PBE0-D3(BJ)//ωB97X-D3(BJ) predicts that the reactant complex of the gas-phase abstraction Ru(CH2CHCHCH2)(PhEt) + H → Ru(cyclo[C(CH2CH2)CHCHCHCHCH])(CH2CHCHCH2) + H2 (doublet; PhEt: ethylbenzene) (remark: not checked against measurements) has a ΔH(298 K) relative to separated reactants of -80.8 kJ mol⁻¹. r2SCAN-D4//ωB97X-D3(BJ) gives the entrance-channel complex of the gas-phase AlCl3 + HCOOH → Al(HCOO)Cl2 + HCl protolysis (total electron spin 0) (remark: not checked against measurements) a ΔH(298 K) relative to separated reactants of -140.0 kJ mol⁻¹. ωB97M-V//ωB97X-D3(BJ) predicts that the reactant complex of the gas-phase oxidative addition Ru(CO)4 + SiH2Cl2 → Ru(SiH2Cl)Cl(CO)4 (singlet) (remark: not checked against measurements) has a ΔH(298 K) relative to separated reactants of -32.5 kJ mol⁻¹. ωB97M-V//ωB97X-D3(BJ) predicts that the product complex of the gas-phase protolysis Ir(acac)(cod) + HCl → Ir(cod)Cl + Hacac (singlet; Hacac: acetylacetone (enol), acac: acetylacetonate, cod: 1,5-cyclooctadiene) (remark: not checked against measurements) has a ΔH(298 K) relative to separated reactants of -44.4 kJ mol⁻¹. PW6B95-D3(BJ)//ωB97X-D3(BJ) predicts that an intermediate of the gas-phase addition VOCl3 + BH3 → VH(BH2O)Cl3 (singlet, with both the old and the new bonds) (remark: not checked against measurements) has a ΔH(298 K) relative to separated reactants of -44.2 kJ mol⁻¹. PBE0-D3(BJ)//ωB97X-D3(BJ) gives the initial complex of RhCl(PF3)2 with AlH(CH3)2 on the gas-phase ligand-exchange pathway to RhH(PF3)2 + Al(CH3)2Cl (total electron spin 0) (remark: not checked against measurements) a ΔH(298 K) relative to separated reactants of -165.1 kJ mol⁻¹. PBE0-D3(BJ)//ωB97X-D3(BJ) gives the product complex of the gas-phase reaction RuCp2 + Si(CH3)(OSiH3)3 → Ru(CH3)Cp + Si(OSiH3)3(cyclo[CHCHCHCHCH]) (singlet; second reactant: a molecular model of a methyl; surface modeled: a low-k organosilicate) (remark: not checked against measurements) a ΔH(298 K) relative to separated reactants of 194.1 kJ mol⁻¹. ωB97M-V//ωB97X-D3(BJ) predicts that the entrance-channel complex of the gas-phase In(CH3)3 + N2H4 → In(NH2NH)(CH3)2 + CH4 protolysis (total electron spin 0) (remark: not checked against measurements) has a ΔH(298 K) relative to separated reactants of -67.1 kJ mol⁻¹. ωB97M-V//ωB97X-D3(BJ) predicts that the post-reaction complex of the gas-phase protolysis HfF4 + HCl → HfClF3 + HF (total electron spin 0) (remark: not checked against measurements) has a ΔH(298 K) relative to separated reactants of -15.3 kJ mol⁻¹. PW6B95-D3(BJ)//ωB97X-D3(BJ) predicts that the reactant complex of the gas-phase oxidative addition RhCp(CO) + CH3CH2I → Rh(C2H5)CpI(CO) (total electron spin 0) (remark: not checked against measurements) has a ΔH(298 K) relative to separated reactants of -119.5 kJ mol⁻¹. PW6B95-D3(BJ)//ωB97X-D3(BJ) gives the product complex of the gas-phase ligand exchange Pt(CH3)3Cp + AlH3 → PtH(CH3)3 + AlH2Cp (total electron spin 0) (remark: not checked against measurements) a ΔH(298 K) relative to separated reactants of -135.9 kJ mol⁻¹. ωB97M-V//ωB97X-D3(BJ) gives an intermediate formed en route from PtCl2(CO)2 and SiH4 to Pt(SiH3)Cl(CO)2 and HCl in the gas phase (spin singlet, Pt-Cl retained and Pt-Si formed, other reacting bonds absent) (remark: not checked against measurements) a ΔH(298 K) relative to separated reactants of 25.6 kJ mol⁻¹.